Within r2SCAN with semicore states, a Ga atom (bonded to 4 O at 1.81 to 1.91 Å) in amorphous form of InGaZnO4 (no defects, quench #3) (remark: such values missed their lab check; a learned potential made the glass) is found to have a ⁷¹Ga quadrupole coupling constant (C_Q) of 22.7 MHz.